titanium nickel phosphide Ti₄Ni₂P₃ (No. 38), (010) surface plane, 21.4 Å thick
functional: r2SCAN+rVV10
surface energy: 2.50 J/m²

rubidium uranium gold selenide RbUAuSe₃ (No. 63), (110) surface plane, 7.9 Å thick
functional: r2SCAN+SOC
ionization energy: 4.61 eV

In2Ga2Se3Te (Cm), neutral Te vacancy, 48-atom cell, from the pure elements
functional: r2SCAN
remark: doubtful: it includes the strain energy of another functional's geometry
formation energy: 2.29 eV

magnesium cadmium zinc telluride Mg₂CdZn₂Te₅ (No. 119), (100) surface plane, 8.9 Å thick
functional: TM
remark: doubtful: it includes the strain energy of another functional's geometry
surface energy: 0.34 J/m²